We ran r2SCAN on V₆RuGe (Pm3̄) and found that its mean Bader charge on vanadium atoms is 0.57 e, its mean Bader charge on ruthenium atoms is -2.00 e and its mean Bader charge on germanium atoms is -1.39 e.
We ran r2SCAN on NaCa3RhO6 (R-3c) and found that its mean Bader charge on sodium atoms is 0.85 e, its mean Bader charge on calcium atoms is 1.59 e, its mean Bader charge on rhodium atoms is 1.72 e and its mean Bader charge on oxygen atoms is -1.22 e.
We ran r2SCAN on HfAsSe (Immm) and found that its mean Bader charge on hafnium atoms is 1.89 e, its mean Bader charge on arsenic atoms is -0.86 e and its mean Bader charge on selenium atoms is -1.03 e.
When CaCuScTe₃ (C2/m) is calculated with r2SCAN+rVV10, the mean Bader charge on calcium atoms is 1.46 e, the mean Bader charge on copper atoms is 0.20 e, the mean Bader charge on scandium atoms is 1.68 e and the mean Bader charge on tellurium atoms is -1.12 e.
When Li₂Pb₂US₆ (C2/m) is calculated with r2SCAN+rVV10, the mean Bader charge on lithium atoms is 0.90 e, the mean Bader charge on lead atoms is 1.10 e, the mean Bader charge on uranium atoms is 2.16 e and the mean Bader charge on sulfur atoms is -1.03 e.
When Y₂MgZn₄Ga₃ (P4̄m2) is calculated with r2SCAN, the mean Bader charge on yttrium atoms is 1.65 e, the mean Bader charge on magnesium atoms is 1.50 e, the mean Bader charge on zinc atoms is -0.65 e and the mean Bader charge on gallium atoms is -0.74 e.
We ran r2SCAN+rVV10 on K₂HfSeS₂ (Cmcm) and found that its mean Bader charge on potassium atoms is 0.83 e, its mean Bader charge on hafnium atoms is 2.11 e, its mean Bader charge on selenium atoms is -1.21 e and its mean Bader charge on sulfur atoms is -1.28 e.
We ran r2SCAN+U on Ba2CuMgV2F14 (C2/c) and found that its mean Bader charge on barium atoms is 1.76 e, its mean Bader charge on copper atoms is 1.39 e, its mean Bader charge on magnesium atoms is 1.82 e, its mean Bader charge on vanadium atoms is 2.11 e and its mean Bader charge on fluorine atoms is -0.78 e.
We ran r2SCAN on Ca₂ThPuN₄ (P2/m) and found that its mean Bader charge on calcium atoms is 1.46 e, its mean Bader charge on thorium atoms is 2.31 e, its mean Bader charge on plutonium atoms is 2.01 e and its mean Bader charge on nitrogen atoms is -1.81 e.
When Y₂GeO₅ (Pnma) is calculated with r2SCAN, the mean Bader charge on yttrium atoms is 2.27 e, the mean Bader charge on germanium atoms is 2.49 e and the mean Bader charge on oxygen atoms is -1.40 e.
When C₈H₆Br₂CuN₂ (C2/m) is calculated with r2SCAN+rVV10, the mean Bader charge on copper atoms is 0.93 e, the mean Bader charge on carbon atoms is 0.26 e, the mean Bader charge on nitrogen atoms is -1.28 e, the mean Bader charge on hydrogen atoms is 0.11 e and the mean Bader charge on bromine atoms is -0.56 e.
We ran r2SCAN on Y₆As₅F (C2/m) and found that its mean Bader charge on yttrium atoms is 1.78 e, its mean Bader charge on arsenic atoms is -1.95 e and its mean Bader charge on fluorine atoms is -0.93 e.
We ran r2SCAN+rVV10 on PtAuSe₄ (C2/m) and found that its mean Bader charge on platinum atoms is 0.15 e, its mean Bader charge on gold atoms is 0.11 e and its mean Bader charge on selenium atoms is -0.06 e.
When Sr₃Mn₂IrO₉ (P3̄m1) is calculated with r2SCAN+U, the mean Bader charge on strontium atoms is 1.64 e, the mean Bader charge on manganese atoms is 1.86 e, the mean Bader charge on iridium atoms is 2.18 e and the mean Bader charge on oxygen atoms is -1.20 e.
We ran r2SCAN on Ca₃In₂(SeO₃)₆ (R3̄c) and found that its mean Bader charge on calcium atoms is 1.68 e, its mean Bader charge on indium atoms is 2.03 e, its mean Bader charge on selenium atoms is 2.05 e and its mean Bader charge on oxygen atoms is -1.19 e.
When Cs₆Au₂OBr₂ (C2/m) is calculated with r2SCAN+rVV10, the mean Bader charge on cesium atoms is 0.78 e, the mean Bader charge on gold atoms is -0.80 e, the mean Bader charge on oxygen atoms is -1.45 e and the mean Bader charge on bromine atoms is -0.82 e.
We ran r2SCAN on Li3LuAs2 (P-3m1) and found that its mean Bader charge on lithium atoms is 0.85 e, its mean Bader charge on lutetium atoms is 1.79 e and its mean Bader charge on arsenic atoms is -2.17 e.
When CsPO₃ (Pnma) is calculated with r2SCAN, the mean Bader charge on cesium atoms is 0.91 e, the mean Bader charge on phosphorus atoms is 3.85 e and the mean Bader charge on oxygen atoms is -1.59 e.
When ZrPdAs (Pmmn) is calculated with r2SCAN, the mean Bader charge on zirconium atoms is 1.56 e, the mean Bader charge on palladium atoms is -0.56 e and the mean Bader charge on arsenic atoms is -0.99 e.
We ran r2SCAN on Ca₄Ag₅Si₃ (Cm) and found that its mean Bader charge on calcium atoms is 1.39 e, its mean Bader charge on silver atoms is -0.70 e and its mean Bader charge on silicon atoms is -0.69 e.
We ran r2SCAN+U on Cr3(P2O7)2 (P21/c) and found that its mean Bader charge on chromium atoms is 1.86 e, its mean Bader charge on phosphorus atoms is 3.88 e and its mean Bader charge on oxygen atoms is -1.51 e.
When CrO₃ (P2₁/c) is calculated with r2SCAN+rVV10, the mean Bader charge on chromium atoms is 2.17 e and the mean Bader charge on oxygen atoms is -0.72 e.
We ran r2SCAN on Sc₃Nb₂C₄ (C2/m) and found that its mean Bader charge on scandium atoms is 1.71 e, its mean Bader charge on niobium atoms is 1.36 e and its mean Bader charge on carbon atoms is -1.96 e.
We ran r2SCAN+rVV10 on InZrS₂ (P3m1) and found that its mean Bader charge on indium atoms is 0.38 e, its mean Bader charge on zirconium atoms is 2.04 e and its mean Bader charge on sulfur atoms is -1.21 e.
When Sr₃CaPt (C2/c) is calculated with r2SCAN+rVV10, the mean Bader charge on strontium atoms is 0.72 e, the mean Bader charge on calcium atoms is 0.50 e and the mean Bader charge on platinum atoms is -2.66 e.
We ran r2SCAN on LaPdZn (Pnma) and found that its mean Bader charge on lanthanum atoms is 1.40 e, its mean Bader charge on palladium atoms is -1.21 e and its mean Bader charge on zinc atoms is -0.19 e.
When Bi₂AlCrO₆ (R3) is calculated with r2SCAN+U, the mean Bader charge on bismuth atoms is 1.95 e, the mean Bader charge on aluminum atoms is 2.59 e, the mean Bader charge on chromium atoms is 1.88 e and the mean Bader charge on oxygen atoms is -1.40 e.
When CuIn₃P₂Te₂ (P4̄m2) is calculated with r2SCAN+rVV10, the mean Bader charge on copper atoms is 0.21 e, the mean Bader charge on indium atoms is 0.90 e, the mean Bader charge on phosphorus atoms is -0.95 e and the mean Bader charge on tellurium atoms is -0.51 e.
We ran r2SCAN on YTa₄C₄ (I4/m) and found that its mean Bader charge on yttrium atoms is 1.59 e, its mean Bader charge on tantalum atoms is 1.63 e and its mean Bader charge on carbon atoms is -2.03 e.
We ran r2SCAN on Sr₃Gd₄O₉ (R3) and found that its mean Bader charge on strontium atoms is 1.58 e, its mean Bader charge on gadolinium atoms is 2.07 e and its mean Bader charge on oxygen atoms is -1.45 e.
When Ca₃BN₃ (P4/mmm) is calculated with r2SCAN, the mean Bader charge on calcium atoms is 1.45 e, the mean Bader charge on boron atoms is 2.08 e and the mean Bader charge on nitrogen atoms is -2.14 e.
We ran r2SCAN on Ca₄IrZn₃ (Pmm2) and found that its mean Bader charge on calcium atoms is 1.31 e, its mean Bader charge on iridium atoms is -2.06 e and its mean Bader charge on zinc atoms is -1.07 e.